DFT results

With HSE06-D3(BJ)//r2SCAN+rVV10, we obtain for the reaction O-Ni(iPr-amd)* + N2H4 → O-Ni(NHNH2)* + HiPr-amd (co-reactant's ligand exchange; following O-H* + Ni(iPr-amd)2 → O-Ni(iPr-amd)* + HiPr-amd; the grafted Ni is bonded to one O and one OH of the surface; iPr-amd = N,N'-diisopropylacetamidinato) on SiO2(101) surface (α-cristobalite) bearing 4.9 OH/nm² as single silanols (1.63 nm² cell) (remark: r2SCAN+rVV10 missed its lab check on barriers; a higher saddle may lie on the way; a spin crossing wasn't calculated; the reference surface isn't in its lowest form; the reference surface relaxed to a lower form; the surface rearranged as it relaxed) a forward reaction barrier from the adsorbed state of 0.95 eV, an apparent barrier referenced to separated reactants of -0.03 eV and an E_a,rev (from adsorbed products) of 0.09 eV.